DFT results

- C8H9N3O3 (P21): r²SCAN with spin–orbit coupling valence-band spin splitting 0.00 meV, magnitude of the conduction-band spin splitting 0.00 meV
- TlCd₂InCl₈ (C2/m): r²SCAN with spin–orbit coupling valence-band spin splitting 0.00 meV, valence-band spin-splitting coefficient α 0.00 eV Å, magnitude of the conduction-band spin splitting 0.00 meV, conduction-band spin-splitting coefficient α 0.00 eV Å
- silver indium molybdate (P3̄m1): r²SCAN with spin–orbit coupling valence-band spin splitting 0.00 meV, valence-band spin-splitting coefficient α 0.00 eV Å, magnitude of the conduction-band spin splitting 0.00 meV, conduction-band spin-splitting coefficient α 0.00 eV Å
- Cs2AuHI6 (I4/mmm): r²SCAN with spin–orbit coupling valence-band spin splitting 0.00 meV, valence-band spin-splitting coefficient α 0.00 eV Å, magnitude of the conduction-band spin splitting 0.00 meV, conduction-band spin-splitting coefficient α 0.00 eV Å
- Pb₆B₁₀O₂₁ (P1̄): r²SCAN with spin–orbit coupling valence-band spin splitting 0.00 meV, valence-band spin-splitting coefficient α 0.00 eV Å, magnitude of the conduction-band spin splitting 0.00 meV, conduction-band spin-splitting coefficient α 0.00 eV Å
- Na₂Pb₃ThS₆ (C2/m): r²SCAN with spin–orbit coupling valence-band spin splitting 0.00 meV, valence-band spin-splitting coefficient α 0.00 eV Å, magnitude of the conduction-band spin splitting 0.00 meV, conduction-band spin-splitting coefficient α 0.00 eV Å
- C13H17NO3 (P-1): r²SCAN with spin–orbit coupling valence-band spin splitting 0.00 meV, valence-band spin-splitting coefficient α 0.00 eV Å, magnitude of the conduction-band spin splitting 0.00 meV, conduction-band spin-splitting coefficient α 0.00 eV Å
- C₇H₂BrF₄NO (P1̄): r²SCAN with spin–orbit coupling valence-band spin splitting 0.00 meV, valence-band spin-splitting coefficient α 0.00 eV Å, magnitude of the conduction-band spin splitting 0.00 meV, conduction-band spin-splitting coefficient α 0.00 eV Å
- RbLiSi₂O₅ (P2₁): r²SCAN with spin–orbit coupling valence-band spin splitting 1 meV, magnitude of the conduction-band spin splitting 0.00 meV
- K₂Tl₃Cl₅ (C2/m): r²SCAN with spin–orbit coupling valence-band spin splitting 0.00 meV, valence-band spin-splitting coefficient α 0.00 eV Å, magnitude of the conduction-band spin splitting 0.00 meV, conduction-band spin-splitting coefficient α 0.00 eV Å
- rubidium hydrogen selenate (P2₁2₁2₁): r²SCAN with spin–orbit coupling valence-band spin splitting 4 meV, magnitude of the conduction-band spin splitting 0.00 meV
- BiSbI₆ (C2): r²SCAN with spin–orbit coupling valence-band spin splitting 15 meV, valence-band spin-splitting coefficient α 0.23 eV Å, magnitude of the conduction-band spin splitting 20 meV, conduction-band spin-splitting coefficient α 0.16 eV Å
- WMoS₄ (Amm2): r²SCAN with spin–orbit coupling valence-band spin splitting 0.00 meV, magnitude of the conduction-band spin splitting 56 meV
- K₃SnSe₃ (P2₁/c): r²SCAN with spin–orbit coupling valence-band spin splitting 0.00 meV, valence-band spin-splitting coefficient α 0.00 eV Å, magnitude of the conduction-band spin splitting 0.00 meV, conduction-band spin-splitting coefficient α 0.00 eV Å
- CsAuBrCl2 (I4/mmm): r²SCAN with spin–orbit coupling valence-band spin splitting 0.00 meV, valence-band spin-splitting coefficient α 0.00 eV Å, magnitude of the conduction-band spin splitting 0.00 meV, conduction-band spin-splitting coefficient α 0.00 eV Å
- Au(O2)F (C2221): r²SCAN with spin–orbit coupling valence-band spin splitting 110 meV, valence-band spin-splitting coefficient α 0.49 eV Å, magnitude of the conduction-band spin splitting 88 meV
- Na₂Cr₂O₇·2H₂O (P2₁): r²SCAN with spin–orbit coupling valence-band spin splitting 0.00 meV, magnitude of the conduction-band spin splitting 0.00 meV
- Na₇PaS₆ (R3): r²SCAN with spin–orbit coupling valence-band spin splitting 11 meV, magnitude of the conduction-band spin splitting 3 meV
- TaO(AsO4) (Pnma): r²SCAN with spin–orbit coupling valence-band spin splitting 0.00 meV, valence-band spin-splitting coefficient α 0.00 eV Å, magnitude of the conduction-band spin splitting 0.00 meV, conduction-band spin-splitting coefficient α 0.00 eV Å
- (C₈H₆O₄)(C₄H₄N₂) (P1̄): r²SCAN with spin–orbit coupling valence-band spin splitting 0.00 meV, valence-band spin-splitting coefficient α 0.00 eV Å, magnitude of the conduction-band spin splitting 0.00 meV, conduction-band spin-splitting coefficient α 0.00 eV Å
- Na₂IrH₇ (C2/c): r²SCAN with spin–orbit coupling valence-band spin splitting 0.00 meV, valence-band spin-splitting coefficient α 0.00 eV Å, magnitude of the conduction-band spin splitting 0.00 meV, conduction-band spin-splitting coefficient α 0.00 eV Å
- LiGeNbO₅ (Pnma): r²SCAN with spin–orbit coupling valence-band spin splitting 0.00 meV, valence-band spin-splitting coefficient α 0.00 eV Å, magnitude of the conduction-band spin splitting 0.00 meV, conduction-band spin-splitting coefficient α 0.00 eV Å
- CaGeCl₄ (C2): r²SCAN with spin–orbit coupling valence-band spin splitting 3 meV, magnitude of the conduction-band spin splitting 7 meV, conduction-band spin-splitting coefficient α 0.08 eV Å
- CaPtTeO₆ (P3̄1c): r²SCAN with spin–orbit coupling valence-band spin splitting 0.00 meV, valence-band spin-splitting coefficient α 0.00 eV Å, magnitude of the conduction-band spin splitting 0.00 meV, conduction-band spin-splitting coefficient α 0.00 eV Å
- Ba₃Lu₂O₅S (P4/mmm): r²SCAN with spin–orbit coupling valence-band spin splitting 0.00 meV, valence-band spin-splitting coefficient α 0.00 eV Å, magnitude of the conduction-band spin splitting 0.00 meV, conduction-band spin-splitting coefficient α 0.00 eV Å
- Sr₄SbTe₂Br (I4/mmm): r²SCAN with spin–orbit coupling valence-band spin splitting 0.00 meV, valence-band spin-splitting coefficient α 0.00 eV Å, magnitude of the conduction-band spin splitting 0.00 meV, conduction-band spin-splitting coefficient α 0.00 eV Å
- CsRaSiO₃(OH) (P2₁): r²SCAN with spin–orbit coupling valence-band spin splitting 2 meV, valence-band spin-splitting coefficient α 0.05 eV Å, magnitude of the conduction-band spin splitting 0.00 meV
- Rb₃Cu₅O₄ (P2₁/c): r²SCAN with spin–orbit coupling valence-band spin splitting 0.00 meV, valence-band spin-splitting coefficient α 0.00 eV Å, magnitude of the conduction-band spin splitting 0.00 meV, conduction-band spin-splitting coefficient α 0.00 eV Å
- RbKGeSe₃ (P1̄): r²SCAN with spin–orbit coupling valence-band spin splitting 0.00 meV, valence-band spin-splitting coefficient α 0.00 eV Å, magnitude of the conduction-band spin splitting 0.00 meV, conduction-band spin-splitting coefficient α 0.00 eV Å
- Zr₃Ni₃Sb₄ (I4̄3d): r²SCAN with spin–orbit coupling valence-band spin splitting 4 meV, magnitude of the conduction-band spin splitting 0.00 meV
- InGaN₂ (Pmc2₁): r²SCAN with spin–orbit coupling valence-band spin splitting 0.00 meV, magnitude of the conduction-band spin splitting 0.00 meV
- C₁₄H₁₂N₄PbS₂ (Pc): r²SCAN with spin–orbit coupling valence-band spin splitting 0.00 meV, magnitude of the conduction-band spin splitting 34 meV, conduction-band spin-splitting coefficient α 0.24 eV Å